- monoclinic Cd3MgSn2O8 (Pm), ε_biax = +2% in the (100) plane, all other strains zero: PW91 electron effective mass 0.16 m_0